First-principles data

Within r2SCAN on HSE06 geometries, a defect pair of a lanthanum dopant on a hafnium site and a titanium dopant on a hafnium site in hafnon (HfSiO4) (charge +1, spin 1, about C1 symmetry, nucleus: O with 1 Si at 1.65 Å and 2 Hf at 2.15 to 2.30 Å, 2.23 Å from the atom with the most spin) (remark: in a test radical the isotropic part was over 25% off the all-electron value) is found to have an isotropic ¹⁷O hyperfine constant A_iso of -31.2 MHz and an A_dip(¹⁷O) (A∥ = A_iso + 2A_dip) of -25.1 MHz.
Within HSE06, a defect pair of an indium dopant on a hafnium site and a zirconium dopant on a hafnium site in baddeleyite-type HfO2 (charge 0, spin 1/2, about C1 symmetry, nucleus: O with 3 Hf at 2.16 to 2.25 Å and 1 In at 2.21 Å, 2.62 Å from the atom with the most spin) is found to have an isotropic ¹⁷O hyperfine constant A_iso of -1.41 MHz, an A_dip(¹⁷O) (A∥ = A_iso + 2A_dip) of -3.96 MHz, a ¹⁷O quadrupolar coupling constant C_Q of -1.23 MHz, an asymmetry of the EFG tensor of 0.04, an atomic spin population (Voronoi partitioning) of 0.021 electrons and an atomic p spin population ρ_p (PAW sphere) of 0.019 electrons.
Within DD-PBE0 on HSE06 geometries, a chromium dopant on a hafnium site in ordered Hf0.5Zr0.5O2 (space group #7) (polar orthorhombic phase, Hf and Zr in alternate (001) planes, charge 0, spin 1, about C1 symmetry, nucleus: O with 1 Cr at 1.96 Å, 1 Hf at 2.03 Å and 1 Zr at 2.15 Å, 1.96 Å from the atom with the most spin) is found to have an isotropic ¹⁷O hyperfine constant A_iso of 2.06 MHz, an A_dip(¹⁷O) (A∥ = A_iso + 2A_dip) of 2.57 MHz, a ¹⁷O quadrupolar coupling constant C_Q of -3.28 MHz and an atomic spin population (Voronoi partitioning) of 0.015 electrons.
A defect pair of a fluorine dopant on an oxygen site and a titanium dopant on a zirconium site in monoclinic ZrO2 (space group #14) (charge -1, spin 1, on the O site with 3 Zr at a mean 2.09 Å, about C1 symmetry, nucleus: O with 3 Zr at 2.11 to 2.22 Å and 1 Ti at 2.18 Å, 2.18 Å from the atom with the most spin) was studied in HSE06, where its isotropic ¹⁷O hyperfine constant A_iso equals 1.68 MHz, its A_dip(¹⁷O) (A∥ = A_iso + 2A_dip) equals -1.51 MHz, its ¹⁷O quadrupolar coupling constant C_Q equals 0.40 MHz, its asymmetry of the EFG tensor equals 0.36, its atomic spin population (Voronoi partitioning) equals 0.046 electrons and its atomic p spin population ρ_p (PAW sphere) equals 0.005 electrons.
Within DD-PBE0 on HSE06 geometries, a defect pair of a zinc dopant on an aluminum site and a zinc dopant on an aluminum site in corundum (Al2O3) (charge -1, spin 1/2, about C1 symmetry, nucleus: O with 3 Al at 1.82 to 1.93 Å and 1 Zn at 1.92 Å, 3.91 Å from the atom with the most spin) (remark: HSE06, which gave the structure, may spread the hole too far) is found to have an isotropic ¹⁷O hyperfine constant A_iso of -9.46 MHz, an A_dip(¹⁷O) (A∥ = A_iso + 2A_dip) of -6.19 MHz, a ¹⁷O quadrupolar coupling constant C_Q of 2.30 MHz and an atomic spin population (Voronoi partitioning) of 0.034 electrons.
Within r2SCAN on HSE06 geometries, a defect pair of an aluminum dopant on a germanium site and a silicon dopant on a germanium site in α-quartz GeO2 (space group #152) (charge +1, spin 1, about C1 symmetry, nucleus: O with 1 Si at 1.70 Å and 1 Al at 1.82 Å, 2.87 Å from the atom with the most spin) (remark: in a test radical the isotropic part was over 25% off the all-electron value) is found to have an isotropic ¹⁷O hyperfine constant A_iso of -37.3 MHz and an A_dip(¹⁷O) (A∥ = A_iso + 2A_dip) of -48.3 MHz.
Within HSE06, a cobalt dopant on an yttrium site in cubic Y2O3 (charge -2, spin 1, on the Y site with 6 O at a mean 2.28 Å, about C1 symmetry, nucleus: O with 1 Co at 2.01 Å and 3 Y at 2.23 to 2.30 Å, 2.01 Å from the atom with the most spin) is found to have an isotropic ¹⁷O hyperfine constant A_iso of -3.73 MHz, an A_dip(¹⁷O) (A∥ = A_iso + 2A_dip) of 1.20 MHz, a ¹⁷O quadrupolar coupling constant C_Q of -1.87 MHz, an asymmetry of the EFG tensor of 0.39, an atomic spin population (Voronoi partitioning) of 0.010 electrons and a l = 0 projected spin population in the atom's PAW sphere of 0.001 electrons.
Within HSE06, a defect pair of a nitrogen dopant on an oxygen site and an yttrium dopant on a titanium site in anatase (TiO2) (charge -1, spin 1/2, about C2v symmetry, nucleus: O with 3 Ti at 1.92 to 1.98 Å, 2.93 Å from the atom with the most spin, mean of 2 alike) (remark: this charge is never the stable one) is found to have an isotropic ¹⁷O hyperfine constant A_iso of 0.30 MHz, an A_dip(¹⁷O) (A∥ = A_iso + 2A_dip) of -0.37 MHz, a ¹⁷O quadrupolar coupling constant C_Q of -1.76 MHz, an asymmetry of the EFG tensor of 0.76, an atomic spin population (Voronoi partitioning) of -0.002 electrons and an atomic p spin population ρ_p (PAW sphere) of -0.001 electrons.
Within PBEsol on HSE06 geometries, a defect pair of a fluorine dopant on an oxygen site and a nitrogen dopant on an oxygen site in rocksalt MgO (charge +1, spin 1/2, about C2 symmetry, nucleus: O with 6 Mg at 2.08 to 2.14 Å, 2.96 Å from the atom with the most spin, mean of 2 alike) is found to have an isotropic ¹⁷O hyperfine constant A_iso of 0.04 MHz, an A_dip(¹⁷O) (A∥ = A_iso + 2A_dip) of -2.27 MHz, a ¹⁷O quadrupolar coupling constant C_Q of 0.35 MHz and an atomic spin population (Voronoi partitioning) of 0.012 electrons.
A defect pair of a gallium dopant on a silicon site and a zirconium dopant on a silicon site in low quartz (SiO2) (charge 0, spin 1/2, about C1 symmetry, nucleus: O with 1 Ga at 1.93 Å and 1 Zr at 2.05 Å, with the most spin) was studied in PBEsol on HSE06 geometries (remark: HSE06, which gave the structure, may spread the hole too far), where its isotropic ¹⁷O hyperfine constant A_iso equals -20.9 MHz, its A_dip(¹⁷O) (A∥ = A_iso + 2A_dip) equals -87.9 MHz, its ¹⁷O quadrupolar coupling constant C_Q equals -9.63 MHz and its atomic spin population (Voronoi partitioning) equals 0.608 electrons.
A platinum dopant on a titanium site in tetragonal SrTiO3 (charge -1, spin 1/2, about C1 symmetry, nucleus: O with 1 Ti at 1.88 Å, 1 Pt at 2.01 Å and 3 Sr at 2.63 to 2.90 Å, 2.01 Å from the atom with the most spin, mean of 2 alike) was studied in HSE06 (remark: some of the distortion may be the host's own), where its isotropic ¹⁷O hyperfine constant A_iso equals -14.2 MHz, its A_dip(¹⁷O) (A∥ = A_iso + 2A_dip) equals -2.10 MHz, its ¹⁷O quadrupolar coupling constant C_Q equals -5.41 MHz, its asymmetry of the EFG tensor equals 0.02, its atomic spin population (Voronoi partitioning) equals 0.011 electrons and its l = 0 projected spin population in the atom's PAW sphere equals 0.002 electrons.
Within DD-PBE0 on HSE06 geometries, N on O's site next to S on O's site in beta-Ga2O3 (space group C2/m) (charge 0, spin 1/2, on the O site with 3 Ga at a mean 1.91 Å and the O site with 3 Ga at a mean 1.87 Å, about C1 symmetry, nucleus: O with 3 Ga at 1.84 to 1.94 Å, 3.03 Å from the atom with the most spin) (remark: this charge is never the stable one) is found to have an isotropic ¹⁷O hyperfine constant A_iso of -1.96 MHz, an A_dip(¹⁷O) (A∥ = A_iso + 2A_dip) of -2.97 MHz, a ¹⁷O quadrupolar coupling constant C_Q of 6.42 MHz and an atomic spin population (Voronoi partitioning) of 0.016 electrons.
Within HSE06, an indium dopant on a tin site in tetragonal rutile SnO2 (charge 0, spin 1/2, about Cs symmetry, nucleus: O with 2 Sn at 2.15 to 2.17 Å and 1 In at 2.29 Å, with the most spin) is found to have an isotropic ¹⁷O hyperfine constant A_iso of -51.8 MHz, an A_dip(¹⁷O) (A∥ = A_iso + 2A_dip) of -131 MHz, a ¹⁷O quadrupolar coupling constant C_Q of -13.5 MHz, an asymmetry of the EFG tensor of 0.30, an atomic spin population (Voronoi partitioning) of 0.893 electrons and a l = 0 projected spin population in the atom's PAW sphere of 0.013 electrons.